DFT results

Q: What does PET-OMat-S+D3(BJ) (machine-learned potential) give for marcasite-type RuSb$_{2}$ (+2% biaxial strain in the (001) plane, other dimensions held)?
A: The E(ε) − E(0) is 18.23 meV/atom and the direction-averaged in-plane stress σ$_{ip}$ (positive for tension) is 6.485 GPa.

Q: What does MACE-MPA-0 (machine-learned potential) give for Co$_{2}$PtCuAl$_{2}$ (P-4m2)?
A: The heat of formation is 0.00 eV/atom.

Task: estimate the SCAN result for CsPbCl$_{3}$ (Pm-3m) (on the lattice of CsHgCl3).
Answer: bulk modulus 59 GPa
In the lab, unstrained CsPbCl3 (cubic perovskite, Pm-3m) shows a bulk modulus of 20.5 GPa (323 K, adiabatic, from single-crystal constants, pulse ultrasonic elastic constants).

Task: estimate the r2SCAN+rVV10 result for Y$_{2}$Ge$_{2}$Te$_{5}$ (P-3m1) (P-3m1 order with 43% unlike pairs) (remark: doubtful).
Answer: electronic density of states near the Fermi level (within about 0.4 eV) 0.169 states/eV per atom